Q: What does r2SCAN+U shifted to the HSE06 gap give for Y₂MgVO₆ (C2/m, monoclinic)?
A: The refractive index n_b at 589 nm is 2.06, the n (λ = 589 nm, E at 19° to c) is 2.09 and the refractive index n at 16° from [100] (λ = 589 nm) is 2.17.

Task: estimate the r2SCAN+U+rVV10 result for TlMnICl₂ (P2₁/m, monoclinic).
Answer: avg. Bader vol. (Tl) 32.9 Å^3, avg. Bader vol. (Mn) 13.3 Å^3, avg. Bader vol. (I) 50.1 Å^3 and avg. Bader vol. (Cl) 30.2 Å^3

Q: What does r2SCAN+rVV10 give for C₁₃H₂₀BrNO₂ (P1̄, triclinic)?
A: The hole mass along an axis tilted 5° from [11̄0] is 4.0 m0 and the hole effective mass m_h* at 4° from [001] is 26 m0.

Q: What does r2SCAN+U give for BaCrF₆ (C2/m, monoclinic)?
A: The 5p orbital population per Ba atom (occupied states) is 6.0, the centre of gravity of the occupied Ba 5p states with respect to the top of the valence band is -9.72 eV, the 3d orbital population per Cr atom (occupied states) is 3.6, the centre of gravity of the occupied Cr 3d states with respect to the top of the valence band is -3.37 eV, the 2p orbital population per F atom (occupied states) is 5.6 and the centre of gravity of the occupied F 2p states with respect to the top of the valence band is -3.05 eV.